r2SCAN with HSE06's shift predicts that amorphous Ge0.11Sb0.1Te0.65Se0.14 (remark: a learned potential made the glass; this method failed a lab check: Tauc gap, between like materials) has a calculated Eg (Tauc) of 0.734 eV.

r2SCAN gives amorphous W0.77Si0.05N0.18 (remark: a learned potential made the glass) a density ρ of 16.63 g/cm³ and a formation energy per atom of 0.184 eV atom⁻¹.

r2SCAN predicts that amorphous Fe0.8W0.07B0.13 (remark: a learned potential made the glass) has a density ρ of 8.605 g/cm³, a CN_avg of 12.4, an average bond length of 2.540 Å and a formation energy per atom of 0.121 eV atom⁻¹.

r2SCAN predicts that amorphous Si52Al48 oxynitride with 48% N (remark: a learned potential made the glass) has a static dielectric constant of 7.91.

r2SCAN+rVV10 gives amorphous In0.42Sn0.24Hf0.22Zn0.12O1.67 (remark: a learned potential made the glass) a density ρ of 7.356 g/cm³, an elastic modulus (E) of 125 GPa, an average cation coordination number of 5.78, an average bond length of 2.112 Å and a formation energy per atom of -2.24 eV atom⁻¹.

r2SCAN+rVV10 gives amorphous AlSiOxNy (Al:Si = 51:49, O:N = 51:49) (remark: a learned potential made the glass) a density ρ of 2.993 g/cm³, an elastic modulus (E) of 172 GPa, an average cation coordination number of 4.18, an average bond length of 1.784 Å and a formation energy per atom of -2.09 eV atom⁻¹.

r2SCAN predicts that amorphous In73Si12Ge10Hf5 oxide (remark: a learned potential made the glass) has a static dielectric constant of 14.0.

HSE06 predicts that amorphous Ge0.08As0.27Sb0.23Te0.344Se0.076 (remark: a learned potential made the glass) has a calculated gap without tail states of 1.37 eV.